- Ti3IrO [Cmcm], (110) facet, 8.6 Å film: DFT-r2SCAN density of states within about 0.4 eV of the Fermi level 0.733 states/eV per atom
- Zr5Ge3 [P63/mcm], Sn atom occupying a Zr lattice site (SnZr) (8-fold site), 1 in 20: SG4 density of states within about 0.4 eV of the Fermi level 0.588 states/eV per atom
- NbAsSe5, Mo substituting for Nb in a sheet, 1 in 4: DFT-r2SCAN density of states within about 0.4 eV of the Fermi level 0.302 states/eV per atom
- Ti5Pd [P4/mmm], neutral interstitial Ti (Ti_{i}), 24-atom cell: SOGGA density of states within about 0.4 eV of the Fermi level 1.157 states/eV per atom
- Hf2Mo4CN5 [C2]: HISS density of states within about 0.4 eV of the Fermi level 0.286 states/eV per atom
- Y2Co2Zn [P4/mbm], Li atom occupying a Zn lattice site (LiZn), 1 in 6: DFT-PBEsol density of states within about 0.4 eV of the Fermi level 0.928 states/eV per atom, spin polarisation near the Fermi level -5.99 %, net spin moment of the cell 1.351 μB, largest spin moment on one atom 0.309 μB
- Pd5Al3 [Pbam], Pt atom occupying a Pd lattice site (PtPd) (next to 5 Al and 7 Pd), 1 in 20: vdW-DF-cx density of states within about 0.4 eV of the Fermi level 0.329 states/eV per atom
- PdAl [P213]: TM density of states within about 0.4 eV of the Fermi level 0.275 states/eV per atom
- C15 ZrMo2, Hf atom occupying a Zr lattice site (HfZr), 1 in 8: DFT (LDA) density of states within about 0.4 eV of the Fermi level 0.644 states/eV per atom
- B33 HfPt [Cmcm], neutral Pt vacancy (VPt), 24-atom cell: DFT-HSE06 density of states within about 0.4 eV of the Fermi level 0.443 states/eV per atom
- SrPt2Zn3 [P6/mmm], neutral O interstitial, 36-atom cell: BEEF-vdW density of states within about 0.4 eV of the Fermi level 0.332 states/eV per atom
- Ti2Al [P-62m]: r2SCAN+D3(BJ) density of states within about 0.4 eV of the Fermi level 0.724 states/eV per atom
- PtZn3 [Pmmn], Au atom occupying a Pt lattice site (AuPt), 1 in 8: DFT-PBEsol density of states within about 0.4 eV of the Fermi level 0.271 states/eV per atom
- Ag3Al5 [P-4m2], Cd atom occupying an Ag lattice site (CdAg) (next to 4 Ag and 8 Al), 1 in 12: DFT-r2SCAN density of states within about 0.4 eV of the Fermi level 0.351 states/eV per atom
- Hf2Co6B [P4/mmm], Zr atom occupying a Hf lattice site (ZrHf), 1 in 8: DFT-PBEsol density of states within about 0.4 eV of the Fermi level 0.905 states/eV per atom, spin polarisation near the Fermi level -37.48 %, net spin moment of the cell 10.17 μB, largest spin moment on one atom 0.659 μB
- CaMgPd2Si2 [P-3m1]: DFT-HSE06 density of states within about 0.4 eV of the Fermi level 0.337 states/eV per atom
- HfTiN2 [P63/mmc], neutral Ti vacancy, 32-atom cell: DFT-HSE06 density of states within about 0.4 eV of the Fermi level 0.155 states/eV per atom
- Pd13Cu3 [Amm2], neutral C in an interstitial position (C_{i}), 32-atom cell: DFT-HSE06 density of states within about 0.4 eV of the Fermi level 0.689 states/eV per atom
- IrRh2 [I41/amd]: optB88-vdW density of states within about 0.4 eV of the Fermi level 1.254 states/eV per atom
- Sc3Hf3MnTe2 [P-62m]: DFT-HSE06 density of states within about 0.4 eV of the Fermi level 0.516 states/eV per atom, spin polarisation near the Fermi level -2.74 %, largest spin moment on one atom 3.014 μB
- HfTi3Br10I2 [Cm]: rVV10 density of states within about 0.4 eV of the Fermi level 0.608 states/eV per atom, spin polarisation near the Fermi level 26.33 %, largest spin moment on one atom 0.815 μB, energy of mixing from Ti2Br5I and Hf2Br5I in the Amm2 structure -15.28 meV/atom
- NiAuZn6 [P4/mmm], neutral Au vacancy (VAu), 32-atom cell: HISS density of states within about 0.4 eV of the Fermi level 0.229 states/eV per atom
- IrPt4Pd3 [C2/m], Au atom occupying a Pd lattice site (AuPd) (next to 4 Pd and 8 Pt), 1 in 12: DFT-PBEsol density of states within about 0.4 eV of the Fermi level 1.424 states/eV per atom
- MoPt2SiGe2 [Pmc21]: rVV10 density of states within about 0.4 eV of the Fermi level 0.251 states/eV per atom